{"formula": "a Ge dangling bond (backed by three Ge) near the interface of Al2O3 on Ge(001)", "case": "0.6 Å into the Ge from interface 2, the lower (001) face of Ge against Al2O3, total charge -1, reaction: Ge-H + H in a bond of the channel → bare Ge + H2", "xc": "HISS + transition-state theory with a kT/h prefactor", "remark": "one path at one site in one model; the bonds that change differ from those named; the products have a lower arrangement; not checked against measurements", "log10 k_r (s⁻¹, ZPE-corrected, T = 125 °C)": -2.0, "log10 k_r (s⁻¹, ZPE-corrected, T = 400 °C)": 4.3}
{"formula": "a Si dangling bond (backed by three O) near the interface of SiO2 on Si0.5Ge0.5(001) strained to Si", "case": "3.6 Å into the amorphous SiO2 from interface 2, total charge 0, reaction: Si-H + HF → Si-F + H2", "xc": "r2SCAN + transition-state theory with a kT/h prefactor", "remark": "one path at one site in one model; not checked against measurements", "log10 k_r (s⁻¹, ZPE-corrected, T = 125 °C)": -21.4, "log10 k_r (s⁻¹, ZPE-corrected, T = 400 °C)": -7.1}
{"formula": "O-vacancy defect near the interface of an amorphous HfO2 film on amorphous SiO2", "case": "0.6 Å into the amorphous HfO2 from interface 2, total charge +2, reaction: H in the O vacancy + H on a nearby anion → the vacancy + H2", "xc": "HISS + transition-state theory with a kT/h prefactor", "remark": "one path at one site in one model; may include a change elsewhere in the stack; the products have a lower arrangement; not checked against measurements", "log10 k_r (s⁻¹, ZPE-corrected, T = 125 °C)": -2.2, "log10 k_r (s⁻¹, ZPE-corrected, T = 400 °C)": 4.2}
{"formula": "near-interface V_O, SiO2 on Si-strained Si0.75Ge0.25(001)", "case": "5.7 Å into the amorphous SiO2 from interface 1, total charge 0, reaction: Si-Si + a free H atom → Si• + H-Si, or a bridge of H", "xc": "r2SCAN + transition-state theory with a kT/h prefactor", "remark": "one path at one site in one model; not checked against measurements", "log10 k_r (s⁻¹, ZPE-corrected, T = 125 °C)": -6.2, "log10 k_r (s⁻¹, ZPE-corrected, T = 400 °C)": 1.8}